DFT results

| compound | system | method | remark | ΔV at D/ε<sub>0</sub> = 2 V/nm [mV] |
|---|---|---|---|---|
| bilayer GaS (parallel, AbbA BccB stacking) | sites lettered from the bottom, anions in capitals, in an applied vertical field D/ε0, positive upward, atoms held fixed, steps are vacuum above minus below, without the applied field's own drop | rev-vdW-DF2 | not checked against measurements | 2536.5 |
| α-In2Se3-type monolayer of In2Se3 in its polar form | the polar form is taken with its fourfold metal below and sixfold above, in an applied vertical field D/ε0, positive upward, atoms held fixed, steps are vacuum above minus below, without the applied field's own drop | r2SCAN+rVV10 | not checked against measurements | 315.1 |
| an antiparallel bilayer of PtS2 in AbC AcB stacking | sites lettered from the bottom, anions in capitals, in an applied vertical field D/ε0, positive upward, atoms held fixed, steps are vacuum above minus below, without the applied field's own drop | LDA | not checked against measurements | 1953.3 |
| a bilayer of MoSSe (Se-Mo-S from the bottom) on MoSSe (S-Mo-Se from the bottom) in AbA BcB stacking | sites lettered from the bottom, anions in capitals, in an applied vertical field D/ε0, positive upward, atoms held fixed, steps are vacuum above minus below, without the applied field's own drop | LDA | not checked against measurements | 2110.2 |